Formula & Space group & Case & Functional & Result \\
\hline
InCs$_{3}$Se$_{3}$ & #12 & - & r2SCAN+rVV10 & hole mass (along [101]) 3.5 m_e; hole mass (at 8° from [10−1]) 7.4 m_e; hole mass (along b) 10 m_e \\
InNb$_{2}$B & #194 & - & DFT-r2SCAN & volume 16.5 Å³ per atom \\
NbI$_{3}$ & #12 & - & DFT-HSE06 & computed band gap 1.10 eV \\
Sn$_{5}$Pt$_{3}$Ca$_{2}$ & #62 & - & DFT-r2SCAN & volume 22.0 Å³ per atom \\
Pd$_{7}$MnSb$_{2}$ & #139 & - & DFT-r2SCAN & states at Fermi level with spin-orbit coupling 0.31 per eV per atom \\
TaCr$_{3}$S$_{8}$ & #166 & - & DFT-r2SCAN & log moment slope with log volume 0.60; hydrostatic bulk modulus 51.0 GPa \\
Au$_{3}$Pd$_{4}$Ti & #139 & - & DFT-r2SCAN & nearest neighbours (Pd–Au) 2.73 Å; nearest neighbours (Ti–Pd) 2.73 Å \\
Fr2TaAt6 & I4/mmm & - & r2SCAN+rVV10 & volume 46.1 Å³ per atom \\
Mo$_{2}$TbCaO$_{8}$ & #82 & - & r2SCAN+U & energy of formation -2.77 eV per atom \\
Cs$_{2}$PtSe$_{2}$O$_{6}$ & #12 & - & DFT-r2SCAN & volume 21.7 Å³ per atom \\
ZrTi5Ni6 & Cmmm & - & DFT-r2SCAN & mean Bader charge (Zr) 1.40 e; mean Bader charge (Ti) 1.28 e; mean Bader charge (Ni) -1.30 e \\
In$_{3}$ZnY$_{2}$ & #194 & - & DFT-r2SCAN & absorption of a small sphere in water (400 to 700 nm) 13 μm²/μm³; absorption of a small sphere in water (700 to 1350 nm) 5.3 μm²/μm³ \\
Sn$_{3}$GaCu$_{4}$Ca$_{2}$ & #115 & - & DFT-r2SCAN & width of hyperbolic range 0.00 eV; mean interband ε2 from 800 to 2500 nm 25 \\
Ca$_{8}$SrBa$_{6}$ & #148 & - & DFT-r2SCAN & net moment 0.00 μB per atom \\
SnNiSr & #12 & 119Sn Mössbauer spectroscopy & DFT-r2SCAN & isomer shift against CaSnO3 or SnO2 (Sn) 1.90 mm/s; quadrupole splitting (Sn) -1.64 mm/s; field gradient Vzz (Sn) 17.6 ×10²¹ V/m²; field gradient's asymmetry (Sn) 0.88 \\
GaNi$_{5}$Sc$_{6}$ & #65 & - & DFT-r2SCAN & field gradient Vzz (Ga) -0.79 ×10²¹ V/m²; field gradient's asymmetry (Ga) 0.01; quadrupole coupling size (Ga) 3.25 MHz; highest NQR line (Ga) 1.62 MHz \\
AgNiSr$_{2}$As$_{4}$ & #38 & - & DFT-r2SCAN & volume 21.8 Å³ per atom \\
Sn$_{5}$In$_{6}$Mg & #65 & - & DFT-r2SCAN & plasma frequency 7.81 eV; rms Fermi velocity 11.5 ×10⁵ m/s; resistivity times mean free path 9.74 ×10⁻¹⁶ Ω m²; lowest plasma frequency 7.56 eV; highest plasma frequency 8.10 eV; resistivity times mean free path along best axis 9.24 ×10⁻¹⁶ Ω m² \\
C$_{4}$H$_{4}$AgF$_{4}$N$_{2}$NbO & #64 & - & r2SCAN+rVV10 & electron mass (along a) 0.86 m_e; electron mass (along b) 2.0 m_e; electron mass (along c) 13 m_e \\
Bi3SbTe6 & P21/m & - & r2SCAN+rVV10 & shear modulus 8.2 GPa; Young's modulus 22.4 GPa; Poisson ratio 0.36; density 7.07 g/cm³; hydrostatic bulk modulus 25.5 GPa; universal anisotropy index 8.2 \\
Zr5Ga & P4/mmm & - & DFT-r2SCAN & absorption of a small sphere in water (400 to 700 nm) 15 μm²/μm³; absorption of a small sphere in water (700 to 1350 nm) 4.6 μm²/μm³ \\
BaPtZnGa & R3m & - & DFT-r2SCAN & energy of formation -0.67 eV per atom \\
C$_{18}$H$_{20}$N$_{4}$ & #2 & - & DFT-HSE06 & computed band gap 4.17 eV \\
In$_{11}$Cu$_{9}$Se$_{20}$ & #82 & - & r2SCAN+rVV10 & nearest neighbours (Cu–Se) 2.41 Å; nearest neighbours (In–Se) 2.60 Å \\
Cs3PoF8 & I-42m & - & DFT-r2SCAN & magnetisation 0.047 T; spin polarisation at Fermi level 22 % \\
Ga$_{2}$Au$_{9}$La$_{3}$ & #71 & - & DFT-r2SCAN & plasma frequency 3.58 eV; rms Fermi velocity 4.46 ×10⁵ m/s; resistivity times mean free path 18.8 ×10⁻¹⁶ Ω m²; lowest plasma frequency 2.82 eV; highest plasma frequency 4.28 eV; resistivity times mean free path along best axis 14.1 ×10⁻¹⁶ Ω m² \\
Pb$_{3}$GeO$_{5}$ & #4 & - & DFT-HSE06 & computed band gap 3.31 eV \\
LuIrH3 & Cmcm & - & DFT-r2SCAN & plasma frequency 4.62 eV; rms Fermi velocity 10.4 ×10⁵ m/s; resistivity times mean free path 24.2 ×10⁻¹⁶ Ω m²; lowest plasma frequency 0.78 eV; highest plasma frequency 7.90 eV; resistivity times mean free path along best axis 8.25 ×10⁻¹⁶ Ω m² \\
HgMg$_{3}$Te$_{4}$ & #215 & - & r2SCAN+rVV10 shifted to the HSE06 gap & direct absorption at 589 nm 2.2 per μm; efficiency of an ideal solar cell 0.5 μm thick by direct absorption 21.7 % \\
TlRb$_{2}$CsCl$_{4}$ & #10 & - & r2SCAN+rVV10 & distance to the next valence band 0.59 eV \\
OsHo$_{2}$Ge$_{2}$ & #12 & - & DFT-r2SCAN & plasma frequency 1.83 eV; rms Fermi velocity 2.31 ×10⁵ m/s; resistivity times mean free path 39.8 ×10⁻¹⁶ Ω m²; lowest plasma frequency 1.67 eV; highest plasma frequency 1.97 eV; resistivity times mean free path along best axis 36.2 ×10⁻¹⁶ Ω m² \\
TaCoSe$_{4}$ & #31 & - & r2SCAN+rVV10 & mean Bader basin volume (Co) 10.3 Å³; mean Bader basin volume (Ta) 12.9 Å³; mean Bader basin volume (Se) 25.5 Å³ \\